formula & symmetry & method & refractive index n$_⊥$ for polarisation normal to c & refractive index for light polarized along the c axis \\
\hline
Cd4 Te5 Zn1 & R3m & r2SCAN & 2.755 & 2.763 \\
SrTaAsO6 & P312 & r2SCAN & 1.988 & 1.714 \\
Ag2 K1 S4 Sb1 & I$\bar{4}$2m & r2SCAN and r2SCAN+rVV10 & 2.545 & 2.289 \\
Al1 Ga1 Se6 Zn3 & R3 & r2SCAN & 2.463 & 2.497 \\